Calculated properties

Ba2MnSi2O7Cl (space group P4bm, tetragonal) by r2SCAN+U shifted to the HSE06 gap → refractive index at 589 nm (across c) 1.82, refractive index at 589 nm (along c) 1.77